Task: estimate the TASK result for substitutional gallium (Ga_In) with additional hydrogen near the a-HfO2/a-In2O3 heterointerface (distance from interface 1 into the amorphous In2O3: 3.1 Å) (remark: one site in one model; shallow levels aren't counted).
Answer: stable charge state at the VBM of amorphous In2O3 3 e and thermodynamically stable charge state for EF at the a-In2O3 CBM 1 e